DFT results

monoclinic hafnium dioxide (P2₁/c), barium-fluorine pair (Ba_Hf–Fᵢ), charge -3, on the O site with 3 Hf at 2.04 to 2.14 Å, atom: F with 3 Hf at 2.19 to 2.59 Å, 7 O at 2.32 to 2.81 Å and 1 Ba at 2.54 Å, part of the defect | PBEsol ΔSCF on r2SCAN geometries (remark: such values missed their lab check, which had only other elements) | core-level F 1s binding-energy shift (relative to F on O's site at charge +1) -2.14 eV
a-SiO₂ (4.1 OH/nm²), F atom (in a molecule with no bond to the surface; bonded to Cl; accepting an H bond from O; one of 2 alike) of intact adsorbed ClF3, coverage 0.69 per nm² | r2SCAN ΔSCF on r2SCAN+rVV10 geometries (remark: not checked against measurements; one small patch, and a learned potential made the glass; the surface is metastable, as it has a lower form) | core-level F 1s binding-energy shift (relative to F bonded to Cl in gaseous ClF3, F-Cl 1.71 Å) -1.39 eV | initial-state part of the F 1s shift (relative to F bonded to Cl in gaseous ClF3, F-Cl 1.71 Å) -0.16 eV | final-state (screening) part of the F 1s shift (relative to F bonded to Cl in gaseous ClF3, F-Cl 1.71 Å) -1.23 eV
clean (100) surface of silicon with p(2×2) ordering of buckled dimers, F atom (bonded to Si of the surface; one of 3 alike) of reacted ClF3 (split into Cl (on Si) and 3 × F (on Si)), coverage 0.85 per nm² | PBEsol ΔSCF on r2SCAN+rVV10 geometries (remark: not checked against measurements; other products may be lower) | core-level F 1s binding-energy shift (relative to F bonded to Cl in gaseous ClF3, a mean over 3 such atoms) -2.74 eV
ordered Hf₀.₅Zr₀.₅O₂ (Pc), fluorine-lanthanum pair (FO–LaHf), polar orthorhombic phase, Hf and Zr in alternate (001) planes, charge -2, on the O site with 2 Zr at 2.04 to 2.16 Å and 1 Hf at 2.13 Å, atom: F with 2 Zr at 2.17 Å, 1 La at 2.47 Å and 5 O at 2.57 to 2.77 Å, part of the defect | r2SCAN ΔSCF (remark: such values missed their lab check, which had only other elements) | core-level F 1s binding-energy shift (relative to F on O's site at charge +1) -0.71 eV | initial-state part of the F 1s shift (relative to F on O's site at charge +1) -0.66 eV | final-state (screening) part of the F 1s shift (relative to F on O's site at charge +1) -0.05 eV